* TaHfWC3 [I4mm]: r2SCAN average DOS within approximately ±0.2 eV of the Fermi level 0.326 states/eV per atom
* cesium lead iodide [P4/mbm], (001)-plane biaxial strain: -4.5%, cell clamped out of plane: PBEsol theoretical lowest direct band-gap energy E_dir 0.926 eV
* BiSbSeTe2 [Cm], -1% (001) biaxial strain: PET-MAD-S 1.6+D3(BJ) (machine-learned potential) elastic strain energy 0.903 meV atom⁻¹, average of the two in-plane principal stresses (tension taken as positive) -0.459 GPa
* TaNbW2 [C2/m], C2/m configuration, 67% heteroatomic pairs: PET-MAD-S 1.6 (machine-learned potential) Hill shear modulus 70.37 GPa, Young's modulus E in the Hill approximation 186.8 GPa, largest normal-mode wavenumber at the simulation cell's Brillouin-zone center 209.8 1/cm, total-energy difference E − E(ordered P2/m) 4.054 meV atom⁻¹
* VGe2Sb [P3m1]: r2SCAN+D3(BJ) V/N 22.5 Å³ per atom
* germanium dioxide [I41/amd]: PBEsol (remark: without LO-TO splitting) highest-frequency Γ mode without LO–TO splitting 796 1/cm; vs expt.: GeO2 (rutile, P42/mnm): highest zone-centre phonon = 870 cm⁻¹ (single crystal, B2g, Raman)
* ZrSiC2 [P3m1]: MACE-MPA-0 (machine-learned potential) elastic stiffness c44 12.99 GPa
* GeSe, sheet, -1.5% biaxial strain in its plane: LDA IP 4.15 eV
* Fe5Mn4Pt [P4/mmm]: PET-OMat-S (machine-learned potential) bulk modulus B_0 171 GPa
* Hg2SSe [Cm]: PBEsol mass per unit volume 7.802 g/cc, average nearest-neighbor distance ⟨d_NN⟩ 2.578 angstrom
* PbSb2O6-type SrSb2O6 [P-31m], -1.5% biaxial strain in the (0001) plane: PBE (remark: without LO-TO splitting) highest-frequency Γ mode without LO–TO splitting 641 1/cm
* Re3MoO12 [P4/mmm]: PET-OMat-S (machine-learned potential) V/N 13.7 Å³ per atom
* Rb2CoGe2O6 [C2221]: PBE+U V/N 17.1 Å³ per atom
* B2 NiZn: LAK theoretical band-gap energy 0.00 eV
* Ca3Al [Fm-3m]: LDA bulk modulus B_0 29 GPa
* Cu2SSe [P3m1]: r2SCAN+D3(BJ) average DOS within approximately ±0.4 eV of the Fermi level 0.328 states/eV per atom
* D022-TiGa3: PBEsol (remark: without LO-TO splitting) highest-frequency Γ mode without LO–TO splitting 277 1/cm
* NaLiAl2Se4 [C2221]: PBE directional harmonic mean hole mass ⟨1/m_h*⟩⁻¹ 0.879 m₀
* SrSnZr2O6 [P4/mmm]: PBE formation enthalpy -2.78 eV/atom
* ScHf2Nb [Pmm2], (001)-plane biaxial strain: -3%, cell clamped out of plane: SevenNet-0 (machine-learned potential) (remark: doubtful: it relaxed to a cell whose proportions differ from the given one's by over 8%) elastic strain energy 24.90 meV atom⁻¹, average of the two in-plane principal stresses (tension taken as positive) -6.535 GPa
* Pb3GeSn2 [Imm2]: PBE+D3 V/N 37.5 Å³ per atom
* In5P3As2 [I-4m2]: LDA elastic stiffness c44 41.43 GPa, Voigt-Reuss-Hill Poisson ratio ν_VRH 0.294, hardness (Vickers, empirical estimate) 4.746 GPa, polycrystalline longitudinal sound velocity 4.542 km/s, speed of sound (shear waves, polycrystal) 2.453 km/s, Debye temperature from elastic constants 275.2 K
* HfNbC2 [P4/mmm]: PBEsol V/N 11.6 Å³ per atom
* LiScS2 [R-3m]: PBE bulk modulus B_0 55 GPa